{"formula": "Cu2(NO3)4·5H2O", "sg": "C2/c", "xc": "r2SCAN+rVV10", "gap slope with pressure [meV/GPa]": -13.9, "computed gap slope with log volume [eV]": 0.34, "computed least direct gap slope with log volume [eV]": 0.34, "log moment slope with log volume": 0.01, "hydrostatic bulk modulus [GPa]": 24.7}
{"formula": "Y₆C₃SeS₂", "sg": "C2/m", "xc": "DFT (r2SCAN)", "gap slope with pressure [meV/GPa]": -27.5, "computed gap slope with log volume [eV]": 2.95, "computed least direct gap slope with log volume [eV]": 2.57, "hydrostatic bulk modulus [GPa]": 107}
{"formula": "Cu₂Au₂Se₇", "sg": "P1̄", "xc": "r2SCAN+rVV10", "gap slope with pressure [meV/GPa]": -52.2, "computed gap slope with log volume [eV]": 0.99, "computed least direct gap slope with log volume [eV]": 2.35, "hydrostatic bulk modulus [GPa]": 18.9}
{"formula": "alpha-MnSe", "sg": "Fm-3m", "xc": "DFT (r2SCAN)", "gap slope with pressure [meV/GPa]": -44.3, "computed gap slope with log volume [eV]": 3.20, "computed least direct gap slope with log volume [eV]": 2.51, "log moment slope with log volume": 0.21, "hydrostatic bulk modulus [GPa]": 72.4}